a single Cu adatom on α-cristobalite SiO2(101) with 4.9 F per nm², unreacted with the surface | rev-vdW-DF2 (remark: the same calculation in r2SCAN+rVV10 missed its lab check) | energy gain on adsorption of an isolated atom, E(slab) + E(free atom) − E(adatom/slab) 0.14 eV
single copper adatom on the silicon (100)-(2×1) surface with one fluorine atom bonded to every dimer atom, including reactions with the surface | HSE06+D3(BJ)//r2SCAN+rVV10 (remark: the same calculation in r2SCAN+rVV10 missed its lab check; an atom lies within the surface; it reacts with the surface, and a lower structure may well be missing) | energy gain on adsorption of an isolated atom, E(slab) + E(free atom) − E(adatom/slab) 1.87 eV
isolated Au adatom on the bare TiN(100) surface, no reaction with the surface | RPBE (remark: the same calculation in r2SCAN+rVV10 missed its lab check) | energy gain on adsorption of an isolated atom, E(slab) + E(free atom) − E(adatom/slab) 2.07 eV